DFT results

We ran GGA-PBEsol on cubic dititanium carbide (under biaxial strain of -1.5% in the (001) plane) and found that its density of states N(E) averaged over approximately EF ± 0.4 eV is 0.544 states/eV per atom. We ran SCAN on Sn3Si4C5Ge2 (Cm) (at 3 GPa) and found that its density of states N(E) averaged over approximately EF ± 0.4 eV is 0.152 states/eV per atom.